Simulation summary

Al1 Li1 Pt2 (P4/mmm, #123) | PBEsol | resistivity at 300 K 4.4 μΩ cm